AuIn$_2$ in Fm$\bar{3}$m, cubic, (111) facet, slab thickness = 15.5 Å
functional: LDA
work function: 4.22 eV

ordered Si$_{0.5}$Ge$_{2.5}$N$_4$ in Cc, monoclinic, neutral germanium vacancy (site 5 of 5), 28-atom cell, μ$_i$ = μ$_i$(pure element)
functional: PBE
remark: doubtful: it includes the strain energy of another functional's geometry
formation energy: 8.01 eV

O$_4$SiTi in Pmc2$_1$, orthorhombic, (010) facet, slab thickness = 15.3 Å
functional: WC
ionization potential: 6.51 eV

Ba$_3$GaN$_3$ in P6$_3$/m, hexagonal, (0001) facet, slab thickness = 11.4 Å
functional: PBEsol
theoretical smallest direct gap: 0.738 eV